crystal & case & method & remark & result \\
\hline
hydrolytic cleavage of the Ge-Ge bond of Ge(GeH3)(OH)2-GeH3 in liquid water (cluster model for Ge) & neat H₂O, associative path, 3 added explicit H₂O & ωB97M-V/SMD//B3LYP-D4 & this method missed its lab check; ωB97M-V's barriers for Ge and SiGe are far above those from measured etch rates & largest free energy barrier at 25 °C measured from the reactants or any preceding minimum 135.7 kJ mol⁻¹; base-10 logarithm of the per-bond Eyring rate (s⁻¹) in neat water at 25 °C -11.0 \\
the aqueous cleavage of the Ge-Ge bond of Ge(GeH3)(OH)2-GeH3 (a cluster model of germanium) by water (helped by HF) & 3 further explicit waters, etchant at 1 mol/L, an alternative to the lowest path found, direct path with no adduct & LC-ωPBE-D3(BJ)/SMD//B3LYP-D4 & this method missed its lab check; ωB97M-V's barriers for Ge and SiGe are far above those from measured etch rates & largest free energy barrier at 25 °C measured from the reactants or any preceding minimum 158.3 kJ mol⁻¹ \\
aqueous cleavage of the Si-Si bond of Si(NH2)3-SiH3 (a cluster model of silicon-rich nitride) by HF & 3 extra explicit H2O, [etchant] = 1 M, associative alternative to the lowest pathway found & r2SCAN-D4/SMD//B3LYP-D4 & this method missed its lab check & largest free energy barrier at 25 °C measured from the reactants or any preceding minimum 79.6 kJ mol⁻¹ \\
the aqueous cleavage of the Si-N bond of Si(NHSiH3)2(OH)-NHSiH3 (a cluster model of silicon nitride) by H3PO4 & 3 further explicit waters, etchant at 1 mol/L, an alternative to the lowest path found, associative path & LC-ωPBE-D3(BJ)/SMD//B3LYP-D4 & this method missed its lab check; ωB97M-V's Si-N barriers are far below those from measured etch rates & largest free energy barrier at 25 °C measured from the reactants or any preceding minimum 49.8 kJ mol⁻¹ \\
Si-H cleavage by OH⁻(aq) in Si(OH)2F-H & 3 extra explicit H2O, [etchant] = 1 M, associative pathway & r2SCAN-D4/SMD//B3LYP-D4 & this method missed its lab check & largest free energy barrier at 25 °C measured from the reactants or any preceding minimum 42.6 kJ mol⁻¹; decadic logarithm of the Eyring–Polanyi rate per bond in s⁻¹ at 25 °C with etchant at 1 mol dm⁻³ 5.3 \\
HCl-induced Zr–N bond rupture in the oxidized zirconium nitride surface model Zr(OH)3-NH2 under aqueous conditions & explicit solvation by 3 extra waters, 1 molar etchant in preassociated form, bond from metal to entering group formed first & r2SCAN-D4/SMD//B3LYP-D4 & this method missed its lab check; the metal has fewer neighbors than in many solids, so may react far more easily than its film; the metal may hold too few waters; ωB97M-V's barriers on metals are below measured ones & largest free energy barrier at 25 °C measured from the reactants or any preceding minimum 53.7 kJ mol⁻¹; log10 k (Eyring, per bond, k in s⁻¹, 25 °C, 1 M preassociated etchant) 3.4 \\
aqueous Si(CH2SiH3)(OH)2-CH2SiH3 + HF reaction (Si-C cleavage, SiC or SiCO cluster model) & with 3 extra explicit water molecules and 1 M etchant, via a direct route with no adduct, other than the lowest route identified & r2SCAN-D4/SMD//B3LYP-D4 & this method missed its lab check; rough, as a constrained structure stands in for a saddle & largest free energy barrier at 25 °C measured from the reactants or any preceding minimum 155.1 kJ mol⁻¹ \\
the aqueous cleavage of the Ge-H bond of GeH(GeH3)2-H (a cluster model of germanium) by F⁻ & 2 further explicit waters, etchant at 1 mol/L, direct path with no adduct & r2SCAN-D4/SMD//B3LYP-D4 & this method missed its lab check; ωB97M-V's barriers for Ge and SiGe are far above those from measured etch rates & largest free energy barrier at 25 °C measured from the reactants or any preceding minimum 147.8 kJ mol⁻¹; decadic logarithm of the Eyring–Polanyi rate per bond in s⁻¹ at 25 °C with etchant at 1 mol dm⁻³ -13.1 \\
rupture of the Mo–O bond of MoO2(OH)-OMoO2OH (a molecular model of MoO3) on attack by acetic acid in water & microsolvated by 3 extra waters, 1 mol/L etchant, metal binds the entering ligand first & LC-ωPBE-D3(BJ)/SMD//B3LYP-D4 & this method missed its lab check; rough, as its top isn't a saddle; B3LYP-D4 and ωB97M-V disagree, so the saddle may be misplaced; the metal has fewer neighbors than in many solids, so may react far more easily than its film; the metal may hold too few waters; ωB97M-V's barriers on metals are below measured ones; forms with a further bridge, which can be much lower, were left out & largest free energy barrier at 25 °C measured from the reactants or any preceding minimum 60.5 kJ mol⁻¹; decadic logarithm of the Eyring–Polanyi rate per bond in s⁻¹ at 25 °C with etchant at 1 mol dm⁻³ 2.2 \\
rupture of the Si–O bond in the SiF2-O moiety of the SiF2O(SiH2O) ring (a cluster mimicking strained SiO2) by HF in aqueous medium & 3 extra explicit H2O, [etchant] = 1 M, associative alternative to the lowest pathway found & ωB97M-V/SMD//B3LYP-D4 & this method missed its lab check; rough, as a constrained structure stands in for a saddle & largest free energy barrier at 25 °C measured from the reactants or any preceding minimum 34.5 kJ mol⁻¹ \\
aqueous cleavage of the Ge-H bond of GeH(GeH3)2-H (a cluster model of germanium) by water (helped by NH3) & 3 additional explicit water molecules, 1 M etchant, direct pathway without adduct formation & LC-ωPBE-D3(BJ)/SMD//B3LYP-D4 & this method missed its lab check; ωB97M-V's barriers for Ge and SiGe are far above those from measured etch rates & largest free energy barrier at 25 °C measured from the reactants or any preceding minimum 147.0 kJ mol⁻¹; decadic logarithm of the Eyring–Polanyi rate per bond in s⁻¹ at 25 °C with etchant at 1 mol dm⁻³ -13.0 \\
aqueous cleavage of the Si-H bond of Si(SiH3)(NH2)(OH)-H (a cluster model of silicon with nitrogen) by HF & 3 extra explicit H2O, [etchant] = 1 M, associative alternative to the lowest pathway found & r2SCAN-D4/SMD//B3LYP-D4 & this method missed its lab check & largest free energy barrier at 25 °C measured from the reactants or any preceding minimum 91.5 kJ mol⁻¹ \\